{"formula": "Pb2SnTiO6", "sg": "P4/mmm", "xc": "rSCAN", "formation energy [eV/atom]": -2.11}